Computed values

[Cd(C₂O₄)₂(H₂O)₂]²⁻(aq), distorted octahedral, singlet, ligand bound by 4 carboxyl O; ligand, in any protonation state: oxalate by B3LYP-D4/C-PCM with no outer waters -> O–H distance for the bond involving the most positive hydrogen atom 0.971 Å, ZPE 257.2 kJ/mol, CN of Cd 6
Ba,W-codoped polar orthorhombic Hf₀.₅Zr₀.₅O₂ (Pca2₁) with 3.12% Ba and 3.12% W on the cation sites, fully relaxed, single Hf₁₅Zr₁₅BaWO₆₄ SQS by r²SCAN+rVV10 -> mean atomic charge of Ba from Bader analysis 1.54 e, mean atomic charge of Hf from Bader analysis 2.73 e, mean atomic charge of Zr from Bader analysis 2.69 e, mean atomic charge of W from Bader analysis 3.13 e, mean atomic charge of O from Bader analysis -1.34 e
BOC(CH₃)(CHC(CH₃)(O))(a) fragmentation to acac(a) + B(a) on (111)-oriented platinum, acac: acetylacetonate by r²SCAN+rVV10//rev-vdW-DF2 (remark: the same calculation in rev-vdW-DF2 missed its lab check) -> activation barrier relative to the adsorbed reactant 1.76 eV
reaction Cr(CO)₄(N₂)(g) + e⁻ → Cr(CO)₃(N₂)(g) + CO⁺(g) + 2e⁻ by B2GP-PLYP-D3(BJ)//ωB97X-D3(BJ) (remark: this method's mean absolute error is over its lab check's limit) -> 0 K thermochemical threshold energy 15.81 eV
2H-WSe₂ (P6₃/mmc), Cl(Se)–Ta(W) center, 2H polytype, at the measured lattice, charge 0, atom: Ta with 1 Cl at 2.50 Å and 5 Se at 2.54 to 2.56 Å, part of the defect by PBEsol ΔSCF on r²SCAN geometries (remark: such values missed their lab check, which had only other elements; the frozen core may make Ta's shifts 10 to 20% too large) -> ΔEB(Ta 4f) relative to Ta_W (q = -1) 0.64 eV
amorphous In-Ga oxide (In:Ga = 1:5), O atom (neighbours Ga at 1.86 Å (which has 4 O), Ga at 1.93 Å (5 O), In at 2.06 Å (5 O); 3.76 Å from the defect) at an O vacancy (charge 0; the missing O was bonded to 3 Ga; nearest metals Ga at 1.5 Å, Ga at 1.6 Å, Ga at 2.3 Å, In at 3.5 Å and Ga at 3.7 Å), 1 eV broadening, energy scale calibrated to ZnO's measured peak by LAK with a full core hole on r²SCAN geometries (remark: not checked against measurements; a learned potential made the glass) -> O K-edge absorption intensity at the top of peak 1 of 2 (as a cross section) 1.30 Mb, σ_peak (O K-edge, 2nd of 2 peaks) 0.49 Mb
polar orthorhombic (Pca21) Hf0.75Zr0.25O2 with Si on 3.12% of the cation sites, stress-free, one quasi-random Hf23Zr8SiO64 cell by r²SCAN+rVV10 -> mass density ρ 9.199 g cm⁻³, effective frequency of the polar phonons 299 cm^-1
SiH₃Cl* dissociation to SiH₃* + Cl* on the (111) face of Si-terminated CoSi₂ carrying 3.6 CO per nm², A = 1.12 nm² by r²SCAN+rVV10//rev-vdW-DF2 (remark: not checked against measurements) -> reaction energy with each species adsorbed separately -0.52 eV
gas-phase ligand-exchange reaction GeH₂(CH₃)₂ + Al(CH₃)₃ → GeH(CH₃)₃ + AlH(CH₃)₂ by transition-state theory with Eckart tunneling on PW6B95-D3(BJ)//ωB97X-D3(BJ) (remark: not checked against measurements) -> log10 k at 100 °C (high-pressure limit, k in cm³ molecule⁻¹ s⁻¹) -27.8, log10 k at 200 °C (high-pressure limit, k in cm³ molecule⁻¹ s⁻¹) -25.1, log10 k at 300 °C (high-pressure limit, k in cm³ molecule⁻¹ s⁻¹) -23.3, log10 k at 400 °C (high-pressure limit, k in cm³ molecule⁻¹ s⁻¹) -22.0
reaction Ru(acac)2(CO)2* + H* → Ru(acac)(CO)2* + Hacac* on Al-terminated RuAl(100) precovered with 11.2 H per nm², 1.61 nm² cell, Hacac: acetylacetone (enol), acac: acetylacetonate by rev-vdW-DF2 (remark: this method missed its lab check on clean surfaces' barriers; the barrier may be too low, as DFT didn't follow the whole path; DFT didn't follow the whole path) -> reaction barrier referenced to the separately adsorbed reactants 2.21 eV
the reaction Si2Cl6* → 2 SiCl3* on Si-terminated NiSi2(111) precovered with 15.6 Ni per nm², 1.15 nm² cell by RPBE//rev-vdW-DF2 (remark: only an estimate, as no saddle converged; it binds differently on the clean surface; the clean surface's value is doubtful; further bonds break past the saddle; the top lies below the separated reactants or products) -> change in apparent activation energy relative to the clean surface, both measured from the gas phase -1.52 eV
gaseous SnCl2(NEt2), name: dichloro(diethylamido)tin by binary-encounter-Bethe (BEB) theory on G0W0 levels//ωB97X-D3(BJ) (remark: not checked against measurements) -> Maxwellian electron-impact ionization rate coefficient at Te = 2 eV 8.2e-16 m³/s, Maxwellian electron-impact ionization rate coefficient at Te = 3 eV 6.3e-15 m³/s, Maxwellian electron-impact ionization rate coefficient at Te = 5 eV 3.9e-14 m³/s, Maxwellian electron-impact ionization rate coefficient at Te = 10 eV 1.9e-13 m³/s
one In adatom on O/TiN(111) (θ_O = 1 ML, O on the sites of the next N layer) by RPBE (remark: the same calculation in r2SCAN+rVV10 missed its lab check on metal adatoms; an idealized termination) -> adsorption energy relative to the free atom (negative = bound) -2.187 eV
H-Si(110) surface with each top Si atom singly terminated, etch step H2O2(g) → H2O (near the surface, with no covalent bond to it) + O (on the site's own Si and its neighbour Si), with the surface's Si-Si (the named bond) parted (the first reaction of H2O2 near the Si-Si chain bond of (*Si)(*SiH)2SiH), in-plane cell area of 1.25 nm² by transition-state theory on rev-vdW-DF2//r²SCAN+rVV10 (remark: r2SCAN+rVV10 missed its lab check on barriers; another bond may react more easily) -> base-10 logarithm of the reaction rate in s⁻¹ per unoccupied site, starting from the gaseous reactant at 1 Torr and 25 °C -4.2, base-10 logarithm of the reaction rate in s⁻¹ per unoccupied site, starting from the gaseous reactant at 1 Torr and 250 °C -1.0, base-10 logarithm of the reaction rate in s⁻¹ per unoccupied site, starting from the gaseous reactant at 1 Torr and 600 °C 1.0, log₁₀ of the surface reaction rate constant k (s⁻¹) from the adsorbed state at 25 °C 2.4, log₁₀ of the surface reaction rate constant k (s⁻¹) from the adsorbed state at 250 °C 6.5
coherently strained Al₀.₂₅Ga₀.₇₅N on GaN(0001), Al atom (bonded to 4 N at 1.84 to 2.21 Å; 2.7 Å from the defect's centre; 3.4 Å into the Al0.25Ga0.75N from the interface at the Ga face (0001) of GaN) at an N vacancy (charge +3; 6.1 Å into the Al0.25Ga0.75N from the interface at the Ga face (0001) of GaN) in a stack by r²SCAN ΔSCF on HSE06 geometries (remark: atoms' shifts narrowly missed their lab check; one small model of the interface; the alloy is an ordered stand-in; the frozen core made Al's shifts 12% off in test molecules) -> Al 2p binding energy minus its average over interior sites of the Al₀.₂₅Ga₀.₇₅N without the defect 1.51 eV
gaseous NbCl5(py), name: pentachloro(pyridine)niobium by B2GP-PLYP-D3(BJ)//ωB97X-D3(BJ) (remark: not checked against measurements) -> VIE 10.36 eV, IE_ad 9.35 eV, vertical electron affinity (VEA) 2.28 eV, adiabatic electron affinity 2.69 eV, VDE of the anion 2.88 eV
monoclinic ZrO₂, Cl(O)–Mg(Zr) center, charge -2, spin 1/2, on the O site with 3 Zr at a mean 2.09 Å, about C1 symmetry, nucleus: O with 4 Zr at 2.12 to 2.29 Å, 2.12 Å from the atom with the most spin by r²SCAN on HSE06 geometries -> eQV_zz/h at the ¹⁷O nucleus -0.32 MHz, spin-up minus spin-down electron count in the atom's Voronoi cell 0.068 electrons
baddeleyite-type HfO₂, Ba(Hf)–Ta(Hf) center, N↑ − N↓ equivalent to 1 μB at q = +2 and 0 μB at q = +1 by HISS (remark: the host also self-traps holes; such values missed their lab check) -> vertical optical transition energy for hole ionization at q = +2 2.62 eV
insertion reaction CrO₂Cl₂ + SiCl₂ → CrO₂(SiCl₃)Cl in the gas phase by ωB97M-V//ωB97X-D3(BJ) (remark: this method missed its lab check on transition metals' reaction enthalpies; a species has a lower, rearranged form) -> molar reaction enthalpy ΔrH at T = 298 K -193.2 kJ/mol, ΔGr at 1 bar and 100 °C -131.7 kJ/mol, ΔGr at 1 bar and 200 °C -114.1 kJ/mol, ΔGr at 1 bar and 300 °C -96.5 kJ/mol, ΔGr at 1 bar and 400 °C -78.9 kJ/mol
Co(404̄3) slab (P6₃/mmc), vicinal, unreconstructed, terrace plane: (101̄1), terrace termination: short d12, edge termination: lowest PBEsol energy, min. CN: 8 (Co) by r²SCAN+rVV10 on rescaled PBEsol geometries (remark: not checked against measurements) -> E_vac − EF 4.84 eV [lab value: Co (phase not stated): work function 5 eV (clean surface in vacuum)]
isolated Au_ad on Ta(110) (biaxial tension, ε = 3%) by transition-state theory on PBEsol with r²SCAN+rVV10's prefactor (remark: not checked against measurements) -> hopping rate per path in the easiest direction at 25 °C 65000 s⁻¹, hopping rate per path in the easiest direction at 100 °C 1.7e+06 s⁻¹, hopping rate per path in the easiest direction at 250 °C 6.6e+07 s⁻¹, hopping rate per path in the easiest direction at 400 °C 5.1e+08 s⁻¹
the reaction CH3* → CH2* + H* on Si-terminated PtSi(011) (axes b < a < c) precovered with 15.8 Si per nm², 1.58 nm² cell by harmonic transition-state theory on rev-vdW-DF2 (remark: this method missed its lab check on clean surfaces' barriers; the surface itself rearranges; the layer rearranges into a lower form than its reference; the barrier may be too high, as the path starts above the reactants' lowest state; the search may have missed a lower arrangement of the layer) -> log10 k_fwd (s⁻¹) at 200 °C -9.9, log10 k_fwd (s⁻¹) at 300 °C -6.0, log10 k_fwd (s⁻¹) at 400 °C -3.2
corundum (Al₂O₃), Y(Al)–Hᵢ center, charge 0, spin 1/2, about C1 symmetry, nucleus: O with 3 Al at 1.87 to 1.94 Å, 1 H at 2.03 Å and 1 Y at 2.29 Å, 2.03 Å from the atom with the most spin by r²SCAN on HSE06 geometries (remark: this charge is never the stable one; in a test radical the isotropic part was over 25% off the all-electron value) -> a_iso(¹⁷O) -50.1 MHz, anisotropic ¹⁷O hyperfine coupling constant b (A∥ = a + 2b) -12.3 MHz
Mo segregated to the coincidence interface between Ru(0001) and TiN(001), one impurity atom per 1.01 nm², near-coincidence match of 16:11 surface cells, in-plane rotation 4.3°, misfit accommodated by straining TiN 3.1% and -0.2% by PBEsol (remark: not checked against measurements; an idealized interface, with no sites tried inside the TiN) -> ΔE_seg for the most stable segregation site, bulk Ru substitutional reference (negative = attractive) -0.32 eV
wurtzite GaN (P6₃mc), Fe(Ga)–Fᵢ center, charge -1, spin 5/2, about Cs symmetry, nucleus: Fe with 1 F at 1.95 Å and 4 N at 1.98 to 2.06 Å, part of the defect and with the most spin by PBEsol on HSE06 geometries -> spin-up minus spin-down electron count in the atom's Voronoi cell 3.868 electrons
clean NiAl(110), ordered monolayer of the phosphonic acid C12H27O3P (R-PO(OH)2 → RPO3H* + ½ H2, R = dodecyl), 4.33 × 10¹⁴ molecules/cm², 1 per cell by r²SCAN+rVV10 on rev-vdW-DF2 geometries (remark: this kind of calculation missed its lab check; such changes were mostly too negative) -> work function shift ΔΦ on coating -2.03 eV
aqueous conversion of [ReO3(C6H5O2)(H2O)] (distorted octahedral, singlet, ligand bound by 1 phenolic O and 1 phenolic OH, protonated at coordinated phenolic O) to [ReO2(C6H4O2)(OH)(H2O)] (octahedral, singlet, ligand bound by 2 phenolic O), balanced by liquid water; ligand, in any protonation state: catecholate by ωB97M-V/SMD//B3LYP-D4 with no outer waters (remark: not checked against measurements) -> ΔG° at 25 °C 5.6 kJ/mol
bare Ni(111) substrate, ordered monolayer of the phosphonic acid C11H23O3P (R-PO(OH)2 → RPO3H* + ½ H2, R = undec-10-enyl), 4.81 × 10¹⁴ molecules/cm², 1 per cell by rev-vdW-DF2 (remark: this kind of calculation missed its lab check) -> monolayer thickness d between the uppermost atoms of the uncoated substrate and of the molecules, neglecting H 16.2 Å
antipolar orthorhombic (Pbca) Hf0.75Zr0.25O2 with Al on 12.5% of the cation sites and compensating vacancies on 3.12% of the O sites, stress-free, one quasi-random Hf21Zr7Al4O62 cell by r²SCAN+rVV10 -> effective coordination number of O 3.2, d_mean(O), bond length 2.090 Å
amorphous indium zinc oxide with an atomic In:Zn ratio of 1:2, O atom (bonded to 1 In and 2 Zn; to 1 In and 3 Zn without the defect; 2.81 Å from the defect) at an O vacancy holding one H (charge +1; as H on metal; the missing O was bonded to 1 In and 3 Zn; nearest metals Zn at 1.9 Å, Zn at 2.0 Å, In at 2.3 Å, Zn at 2.6 Å and Zn at 3.4 Å) by r2SCAN (remark: such values missed their lab check; a learned potential made the glass) -> ¹⁷O quadrupolar coupling constant C_Q -1.68 MHz, EFG asymmetry parameter η 0.53
reaction Ni(tmeda)Cl2* → Ni(CH3N(CH2)CH2CH2N(CH3)CH3)Cl2* + H* on Ni/Si-terminated NiSi(111) precovered with 3.9 I per nm², 1.54 nm² cell, tmeda: tetramethylethylenediamine by harmonic transition-state theory on optB88-vdW//rev-vdW-DF2 (remark: the same calculation in rev-vdW-DF2 missed its lab check on clean surfaces' barriers; the barrier may be too high, as the path starts above the reactants' lowest state; the barrier may be too low, as DFT didn't follow the whole path; any barrier to entering the layer is left out; may be too fast, as any rise to the separated fragments isn't counted) -> log10(sr) at 300 °C, with sr the reactive sticking coefficient without blocking by the layer -4.6
amorphous indium gallium oxide with an atomic In:Ga ratio of 2:1, In atom (bonded to 5 O; to 6 O without the defect; 2.33 Å from the defect) at an O vacancy (charge +2; the missing O was bonded to 1 In and 2 Ga; nearest metals Ga at 2.1 Å, Ga at 2.2 Å, In at 2.3 Å, Ga at 3.2 Å and In at 3.5 Å) by LAK on r²SCAN geometries (remark: such values missed their lab check, which had only other elements; a learned potential made the glass) -> quadrupole coupling constant C_Q of ¹¹⁵In 316 MHz